crystal & symmetry & method & result \\
\hline
vacancy-ordered double perovskite Rb2PdCl6 & Fm-3m & HSE06 & calculated band gap 2.27 eV \\
cesium iron oxide CsFeO$_2$ & I-42d & PBE+U & calculated band gap 3.01 eV \\
NaRuO2 & C2/m & r2SCAN & mass per unit volume 6.02 g/cm3; energy above the lowest-energy combination of other phases 60 meV/atom; energy of cohesion 4.57 eV/atom; total density of states (TDOS) at E$_F$ 0.11 per eV per atom \\
Nb-Sn compound NbSn$_2$ & Fddd & r2SCAN & heat of formation -0.11 eV/atom \\